compound  space group  functional  calculated minimum direct energy gap [eV]  calculated E_gap with SO coupling [eV]
C12H9FN2O  Cc  HSE06 hybrid DFT  3.96  3.95